DFT results

Compound  Symmetry  Theory  Volume [A^3/atom]
Ca2ZnSnN  P4/mmm, tetragonal  r²SCAN  20.5